With r²SCAN, we obtain for the substitutional-interstitial Al-H pair (Al on the Mo site) in cubic molybdenum (Im-3m) (108-site cell, d_pair = 4.76 Å, 1 host neighbor in common, CN(H–Mo) = 4) a closest H-Mo contact of 1.83 angstrom.